DFT results

According to r2SCAN+rVV10, monolayer Bi2Te3 on Ir(100) (remark: the sheet didn't stay whole) has an unrelaxed work of separation W$_{sep}$ of 3.95 J m⁻², an equilibrium interlayer distance d$_{eq}$ of 2.12 Å, a work function Φ of the contact of 5.75 eV and a VL shift on addition of the two-dimensional layer of -0.895 eV.